{"formula": "Pd6AuHg", "sg": "C2/m, No. 12", "xc": "r2SCAN", "formation energy [eV per atom]": -0.12}